| Compound | System | Method | Remark | Result |
|---|---|---|---|---|
| amorphous In-Ga-Zn oxide (In:Ga:Zn = 1:2:1) | O atom (bonded to 1 In and 2 Ga at 1.84 to 2.27 Å), defect-free, quenched sample 5 | DFT-r2SCAN | such values missed their lab check; a learned potential made the glass | ¹⁷O C_Q -3.76 MHz; asymmetry parameter of the nuclear quadrupole interaction 0.82 |
| amorphous Ga-Zn-O with Ga:Zn = 1:1 | O atom (bonded to 2 Ga and 1 Zn; 2.04 Å from the defect) at an O vacancy (charge +2; the missing O was bonded to 2 Ga and 2 Zn; nearest metals Ga at 1.9 Å, Zn at 2.2 Å, Zn at 2.3 Å, Ga at 3.3 Å and Zn at 3.6 Å) | LAK on r2SCAN geometries | such values missed their lab check; a learned potential made the glass; includes a lasting rearrangement of the glass | ¹⁷O C_Q 5.75 MHz |
| amorphous Ga-Zn-O with Ga:Zn = 2:1 | O atom (bonded to 2 Ga and 1 Zn at 1.81 to 2.04 Å), non-defective cell, melt-quench realization 8 | HSE06 on r2SCAN geometries | such values missed their lab check; a learned potential made the glass | ¹⁷O C_Q 5.34 MHz |
| amorphous In-Ga-Zn-O (In:Ga:Zn = 5:1:6) | O atom (bonded to 1 Ga and 2 Zn at 1.82 to 1.94 Å), non-defective cell, melt-quench realization 5 | HSE06 on r2SCAN geometries | such values missed their lab check; a learned potential made the glass | ¹⁷O C_Q 5.48 MHz |
| amorphous In-Ga-O with In:Ga = 1:1 | O atom (bonded to 2 In and 2 Ga; 3.81 Å from the defect) at interstitial H (charge -1; as H on metal; nearest metals Ga at 1.6 Å, In at 2.0 Å, Ga at 2.7 Å, In at 2.7 Å and Ga at 3.3 Å) | DFT-r2SCAN | such values missed their lab check; a learned potential made the glass; usually not the lowest form at this charge | ¹⁷O C_Q 3.62 MHz; asymmetry parameter of the nuclear quadrupole interaction 0.51 |
| amorphous In-Ga-Zn-O (In:Ga:Zn = 4:1:1) | O atom (bonded to 2 In and 1 Ga; 3.09 Å from the defect) at interstitial H (charge +1; as a hydroxyl; nearest metals Ga at 2.7 Å, In at 2.7 Å, In at 2.8 Å, In at 2.9 Å and In at 3.0 Å) | DFT-r2SCAN | such values missed their lab check; a learned potential made the glass; includes a lasting rearrangement of the glass | ¹⁷O C_Q 5.80 MHz; asymmetry parameter of the nuclear quadrupole interaction 0.36 |
| amorphous In-Ga-O with In:Ga = 1:2 | O atom (bonded to 1 In and 2 Ga; 3.88 Å from the defect) (the higher in coupling of 2 such) at an O vacancy holding two H (charge +2; as one H on metal and a hydroxyl; the missing O was bonded to 2 Ga; nearest metals Ga at 1.8 Å, Ga at 2.0 Å, Ga at 2.7 Å, In at 3.3 Å and In at 3.5 Å) | DFT-r2SCAN | such values missed their lab check; a learned potential made the glass | ¹⁷O C_Q 5.44 MHz; asymmetry parameter of the nuclear quadrupole interaction 0.59 |
| amorphous In-Ga oxide (In:Ga = 1:5) | O atom (bonded to 1 In and 2 Ga; 2.26 Å from the defect) at an O vacancy holding one H (charge +1; as H on metal; the missing O was bonded to 3 Ga; nearest metals Ga at 1.5 Å, Ga at 1.9 Å, Ga at 3.4 Å, Ga at 3.6 Å and Ga at 3.6 Å) | LAK on r2SCAN geometries | such values missed their lab check; a learned potential made the glass; includes a lasting rearrangement of the glass | ¹⁷O C_Q 5.61 MHz |
| amorphous In-Ga-Zn-O (In:Ga:Zn = 3:1:1) | O atom (bonded to 3 In and 1 Zn at 2.02 to 2.41 Å), non-defective cell, melt-quench realization 7 | HSE06 on r2SCAN geometries | such values missed their lab check; a learned potential made the glass | ¹⁷O C_Q 2.31 MHz |
| amorphous In-Zn-O with In:Zn = 1:2 | O atom (bonded to 2 In and 3 Zn; to 1 In and 3 Zn without the defect; 3.62 Å from the defect) at an O vacancy holding two H (charge +2; as one H on metal and a hydroxyl; the missing O was bonded to 2 In and 2 Zn; nearest metals Zn at 1.9 Å, In at 2.4 Å, Zn at 2.7 Å, In at 2.7 Å and Zn at 3.1 Å) | LAK on r2SCAN geometries | such values missed their lab check; a learned potential made the glass | ¹⁷O C_Q 3.24 MHz |
| amorphous In-Zn-O with In:Zn = 5:1 | O atom (bonded to 3 In and 1 Zn at 1.92 to 2.44 Å), non-defective cell, melt-quench realization 7 | HSE06 on r2SCAN geometries | such values missed their lab check; a learned potential made the glass | ¹⁷O C_Q 2.97 MHz |
| amorphous In-Zn-O with In:Zn = 1:5 | O atom (bonded to 4 Zn; 3.60 Å from the defect) at interstitial H (charge +1; as a hydroxyl; nearest metals Zn at 2.3 Å, Zn at 2.4 Å, Zn at 2.5 Å, Zn at 2.5 Å and Zn at 2.8 Å) | LAK on r2SCAN geometries | such values missed their lab check; a learned potential made the glass | ¹⁷O C_Q -1.30 MHz |
| amorphous Ga-Zn-O with Ga:Zn = 1:5 | O atom (bonded to 3 Zn; to 4 Zn without the defect; 3.25 Å from the defect) at interstitial H (charge +1; as a hydroxyl; nearest metals Zn at 2.4 Å, Zn at 2.5 Å, Zn at 2.6 Å, Zn at 2.6 Å and Ga at 2.8 Å) | DFT-r2SCAN | such values missed their lab check; a learned potential made the glass | ¹⁷O C_Q 3.32 MHz; asymmetry parameter of the nuclear quadrupole interaction 0.44 |
| amorphous In-Ga-Zn oxide (In:Ga:Zn = 2:3:1) | O atom (bonded to 2 Ga and 1 Zn; 3.03 Å from the defect) at interstitial H (charge +1; as a hydroxyl; nearest metals Ga at 2.3 Å, Ga at 2.5 Å, Ga at 2.5 Å, Ga at 2.9 Å and Zn at 3.0 Å) | LAK on r2SCAN geometries | such values missed their lab check; a learned potential made the glass; includes a lasting rearrangement of the glass | ¹⁷O C_Q 4.83 MHz |
| amorphous In-Ga-Zn-O (In:Ga:Zn = 1:4:1) | O atom (bonded to 1 In and 2 Ga; 2.59 Å from the defect) at an O vacancy holding one H (charge -1; as H on metal; the missing O was bonded to 1 In and 2 Ga; nearest metals In at 1.8 Å, Ga at 1.8 Å, Ga at 2.4 Å, Ga at 3.2 Å and Ga at 3.3 Å) | LAK on r2SCAN geometries | such values missed their lab check; a learned potential made the glass; metals trap two of the electrons, and in HSE06 such forms are almost never as stable as charge +1 | ¹⁷O C_Q 5.45 MHz |
| amorphous Ga-Zn-O with Ga:Zn = 5:1 | O atom (bonded to 3 Ga; 3.73 Å from the defect) at interstitial H (charge -1; as a hydroxyl; nearest metals Zn at 2.3 Å, Ga at 2.3 Å, Ga at 2.4 Å, Ga at 2.7 Å and Ga at 3.0 Å) | LAK on r2SCAN geometries | such values missed their lab check; a learned potential made the glass; metals trap two of the electrons; includes a lasting rearrangement of the glass | ¹⁷O C_Q 5.01 MHz |
| amorphous In-Ga-Zn-O (In:Ga:Zn = 3:2:1) | O atom (bonded to 3 In and 1 Ga at 1.86 to 2.54 Å), non-defective cell, melt-quench realization 8 | HSE06 on r2SCAN geometries | such values missed their lab check; a learned potential made the glass | ¹⁷O C_Q -3.02 MHz |
| amorphous InGaZnO4 of low density (4.75 g/cm³) | O atom (bonded to 2 In and 1 Ga; 3.99 Å from the defect) at interstitial H (charge +1; as a hydroxyl; nearest metals Ga at 2.4 Å, Zn at 2.6 Å, In at 2.7 Å, Ga at 3.2 Å and Zn at 3.3 Å) | LAK on r2SCAN geometries | such values missed their lab check; a learned potential made the glass; includes a lasting rearrangement of the glass | ¹⁷O C_Q 6.00 MHz |
| amorphous In-Ga-Zn oxide (In:Ga:Zn = 1:3:6) | O atom (bonded to 1 In, 1 Ga and 1 Zn at 1.77 to 2.18 Å), defect-free, quenched sample 6 | HSE06 on r2SCAN geometries | such values missed their lab check; a learned potential made the glass | ¹⁷O C_Q 5.00 MHz |
| Ga2O3 in the amorphous phase | O atom (bonded to 3 Ga; 3.97 Å from the defect) at an O vacancy (charge +2; the missing O was bonded to 4 Ga; nearest metals Ga at 2.1 Å, Ga at 2.2 Å, Ga at 2.3 Å, Ga at 2.5 Å and Ga at 3.4 Å) | DFT-r2SCAN | such values missed their lab check; a learned potential made the glass | ¹⁷O C_Q 4.70 MHz; asymmetry parameter of the nuclear quadrupole interaction 0.39 |
| amorphous In-Zn-O with In:Zn = 2:1 | O atom (bonded to 3 In; 2.58 Å from the defect) at an O vacancy holding one H (charge +1; as H on metal; the missing O was bonded to 4 In; nearest metals In at 1.9 Å, In at 2.1 Å, In at 2.4 Å, In at 2.6 Å and In at 3.3 Å) | HSE06 on r2SCAN geometries | such values missed their lab check; a learned potential made the glass | ¹⁷O C_Q 4.88 MHz |
| amorphous In-Ga-O with In:Ga = 3:1 | O atom (bonded to 2 In and 1 Ga at 1.90 to 2.14 Å), non-defective cell, melt-quench realization 8 | DFT-r2SCAN | such values missed their lab check; a learned potential made the glass | ¹⁷O C_Q 4.35 MHz; asymmetry parameter of the nuclear quadrupole interaction 0.31 |
| amorphous In-Zn-O with In:Zn = 1:3 | O atom (bonded to 4 Zn; 3.71 Å from the defect) at two interstitial H from a split H2 (charge 0; as one H on metal and a hydroxyl; the metals nearest to either H are Zn at 1.6 Å, Zn at 1.7 Å, Zn at 2.5 Å, Zn at 2.5 Å and In at 2.7 Å) | HSE06 on r2SCAN geometries | such values missed their lab check; a learned potential made the glass; includes a lasting rearrangement of the glass | ¹⁷O C_Q 2.45 MHz |
| amorphous In-Ga-Zn-O (In:Ga:Zn = 3:1:2) | O atom (bonded to 1 In, 1 Ga and 2 Zn; 3.05 Å from the defect) at interstitial H (charge -1; as H on metal; nearest metals Ga at 1.7 Å, In at 1.9 Å, In at 2.3 Å, Zn at 3.2 Å and Ga at 3.5 Å) | HSE06 on r2SCAN geometries | such values missed their lab check; a learned potential made the glass; usually not the lowest form at this charge | ¹⁷O C_Q -2.29 MHz |